{"formula": "tetragonal Mn9Au2Al5", "sg": "No. 99", "xc": "r2SCAN meta-GGA", "formation enthalpy [eV per atom]": -0.23}
{"formula": "monoclinic OsSbO4", "sg": "No. 15", "xc": "r2SCAN meta-GGA", "formation enthalpy [eV per atom]": -1.25}
{"formula": "Ta2Ru2SnTe", "sg": "I-42d", "xc": "r2SCAN meta-GGA", "formation enthalpy [eV per atom]": -0.35}
{"formula": "rhombohedral NaCo3GeO8", "sg": "No. 166", "xc": "r2SCAN meta-GGA", "formation enthalpy [eV per atom]": -1.44}
{"formula": "Ti5Ta2Si2N10", "sg": "R-3m", "case": "no spin", "xc": "r2SCAN meta-GGA", "formation enthalpy [eV per atom]": -1.60}
{"formula": "tetragonal BaAg2SiS4", "sg": "No. 121", "xc": "r²SCAN+rVV10", "formation enthalpy [eV per atom]": -1.08}
{"formula": "trigonal Sc4TiGe3", "sg": "No. 162", "xc": "r2SCAN meta-GGA", "formation enthalpy [eV per atom]": -0.88}
{"formula": "orthorhombic Ca4H5(NH)(NH2)", "sg": "No. 26", "xc": "r2SCAN meta-GGA", "formation enthalpy [eV per atom]": -0.64}
{"formula": "La5Al3Ti3O18", "sg": "P-1", "xc": "HSE06 hybrid DFT", "formation enthalpy [eV per atom]": -3.42}
{"formula": "MoFeSi", "sg": "F-43m", "xc": "r2SCAN meta-GGA", "formation enthalpy [eV per atom]": -0.22}
{"formula": "orthorhombic AgGaSnF7", "sg": "No. 74", "xc": "r2SCAN meta-GGA", "formation enthalpy [eV per atom]": -2.32}
{"formula": "monoclinic Rb3La2AuS4", "sg": "No. 11", "xc": "r2SCAN meta-GGA", "formation enthalpy [eV per atom]": -1.79}